When a (100)-oriented ordered Ga0.8Al0.2P surface (Imm2) (5.8-Å-thick slab) is calculated with HSE06@PBE, the theoretical band gap is 1.15 eV.